Computed values

VInF3(110) surface (space group C2/m, monoclinic), d_slab = 11.1 Å
functional: HSEsol
electron work function: 3.93 eV

CaLaZnIn, (110) slab, about 8 Å thick, with strontium in place of the outermost calcium
functional: HSE06
electron work function: 3.19 eV

Hf4ZrS4Se6, Sb_Se (site 4 of 6) in a sheet, 8.33% Sb doping
functional: r2SCAN
remark: doubtful
electron work function: 5.62 eV

CaCo2Si2N (space group I4/mmm), (100) surface, 3.7 Å film
functional: r2SCAN+rVV10
electron work function: 3.99 eV

HoSI (space group Pmmn, orthorhombic), 2D form, 1 ML
functional: optPBE-vdW
electron work function: 6.44 eV

CoNi(11-20) surface (space group P-6m2, hexagonal), d_slab = 3.7 Å
functional: PBEsol
electron work function: 4.66 eV

Mo3N2 (space group R-3m), (10-11) surface, 7.3 Å film
functional: r2SCAN+rVV10
electron work function: 4.63 eV

CuAl2AsSe2(100) surface (space group I-4m2, tetragonal), d_slab = 9.9 Å
functional: PBEsol
remark: doubtful
electron work function: 4.66 eV

delafossite copper gallium oxide(10-10) surface (space group R-3m, rhombohedral), d_slab = 6.9 Å
functional: r2SCAN+D4
electron work function: 5.72 eV

Y6GeTe3Se2(010) surface (space group C2/m, monoclinic), d_slab = 6.2 Å
functional: r2SCAN+SOC
electron work function: 2.70 eV

Hf2ZrNbN4 (space group I-4m2), (100) surface, 11.2 Å film
functional: r2SCAN
electron work function: 2.32 eV

YCu3Ga2(10-10) surface (space group P63/mmc, hexagonal), d_slab = 3.5 Å
functional: HISS
remark: doubtful
electron work function: 4.04 eV

MgScAu2, (110) film, about 9 Å thick, with Zn for the outermost Au
functional: HSE06
electron work function: 3.80 eV

NbPd2(010) surface (space group Immm, orthorhombic), d_slab = 7.8 Å
functional: PBEsol
electron work function: 4.48 eV

Hf2Ni2Sn(100) surface (space group P42/mnm, tetragonal), d_slab = 7.0 Å
functional: PBEsol
electron work function: 3.96 eV

ZrRhPdAl(100) surface (space group I-4m2, tetragonal), d_slab = 8.3 Å
functional: optB86b-vdW
electron work function: 4.09 eV